Ca3Ga2 (Immm) | r²SCAN | wavelength of the reflectance dip 600 nm | dip reflectance 55 %